Calculated properties

[DFT-r2SCAN] orthorhombic Mo2SiB2 [Cmcm, no. 63]: density = 7.04 g/cm³, cohesive energy = 5.94 eV/atom, states at Fermi level = 0.36 per eV per atom
[DFT-PBE] orthorhombic Lu2TeO6 [P21212, no. 18]: density = 7.79 g/cm³, energy above competing phases = 17 meV/atom, cohesive energy = 5.74 eV/atom
[rev-vdW-DF2] FeOCl-type ZrNCl: density = 3.93 g/cm³, energy above competing phases = 56 meV/atom
[DFT-r2SCAN] Ti5Sn3 [P63/mcm]: density = 6.51 g/cm³, energy above competing phases = 0 meV/atom, cohesive energy = 4.54 eV/atom, states at Fermi level = 0.67 per eV per atom
[DFT-r2SCAN] tetragonal Cs2MgPb [P4/nmm, no. 129]: density = 3.83 g/cm³, cohesive energy = 1.65 eV/atom, states at Fermi level = 0.77 per eV per atom
[r2SCAN+rVV10] LiOH·2H2O [Fdd2]: density = 1.49 g/cm³, energy above competing phases = 27 meV/atom, cohesive energy = 3.68 eV/atom
[r2SCAN+rVV10] tetragonal K2Ni2Te2F [I4/mmm, no. 139]: density = 4.78 g/cm³, energy above competing phases = 349 meV/atom, cohesive energy = 3.38 eV/atom, states at Fermi level = 0.17 per eV per atom
[r2SCAN+rVV10] TaI3Cl2 [P-1]: density = 5.00 g/cm³, energy above competing phases = 19 meV/atom, cohesive energy = 3.51 eV/atom